Computed values

Compound	Case	Method	Remark	Electron affinity (EA) [eV]
PtSeTe	sheet	r2SCAN	-	4.91
Hf3TiS8	2D sheet, on the lattice of Hf3TiSe8	r2SCAN	-	5.67
CrOCl	2D sheet, +1% uniaxial strain in its plane, at right angles to a shortest lattice vector	PBEsol	-	4.96
In3GaTe4	2D sheet	PBEsol	doubtful	4.04
Cu2BrI	2D sheet	r2SCAN	doubtful	3.19
Sn3S4Se2	sheet, +3% biaxial strain in its plane	PBEsol	-	5.36
GaB3N2P2	2D sheet, +2% uniaxial strain in its plane, at right angles to a shortest lattice vector	LAK	doubtful	3.33
Tl3Ga3Se4Te2	2D sheet	PBEsol	doubtful	4.51
ZrSe3	2D sheet, +4.8% biaxial strain in its plane	SCAN	-	4.50
HfS2	2D sheet	rev-vdW-DF2	-	5.35
Ge2Bi2Se5	2D sheet, -0.5% biaxial strain in its plane	HSE06	-	4.72
B2NSb	2D sheet, +1.5% biaxial strain in its plane	LDA	-	4.63
CrPS4	sheet	HSE06	-	4.44
HfZrTi2Se8	2D sheet, +1% uniaxial strain in its plane, at right angles to a shortest lattice vector, other dimensions held	r2SCAN	-	5.41
GeBiSbTe4	2D sheet, +2.4% biaxial strain in its plane	SCAN	doubtful	5.26
Ga2Te3	2D sheet, on the lattice of Sb2Te3	PBEsol+D3	-	4.91
SnS	2D sheet, on the lattice of SnSe	HSE06@PBE	-	3.23
Sn2SSe	sheet	WC	-	3.41
Sn2GeSe6	2D sheet, +1% biaxial strain in its plane	PBEsol	-	5.51
NbReSe4	sheet	rev-vdW-DF2	-	4.19
Pb2SeTe	2D sheet, on the lattice of Sn2SeTe	sX-LDA	doubtful	3.65
SnS2	2D sheet, +1.2% biaxial strain in its plane	r2SCAN	-	5.21
Mo2S2SeTe	2D sheet	LDA	doubtful	4.46
CuCl2	2D sheet	r2SCAN	-	6.29